Within rev-vdW-DF2, the surface reaction CH3C(CH2)O(ads) + O(ads) → CH3C(CH)O(ads) + OH(ads) on Ru(0001) (remark: this method missed its lab check) is found to have an activation barrier from reactants adsorbed at infinite separation of 1.30 eV. the surface reaction CHCHCHCHCC(ads) + O(ads) → CCHCHCHCC(ads) + OH(ads) on Mo(111) was studied in RPBE//rev-vdW-DF2, where its activation barrier from reactants adsorbed at infinite separation equals 0.64 eV.